Computed values

- the reaction HCHO* → CH2* + O* on Ru(0001) precovered with 3.1 Me-amd per nm², 1.59 nm² cell, Me-amd: N,N'-dimethylacetamidinate: rev-vdW-DF2 (remark: this method missed its lab check on clean surfaces' barriers) activation energy from the adsorbed reactant 0.87 eV, transition-state energy relative to the separately adsorbed products 1.98 eV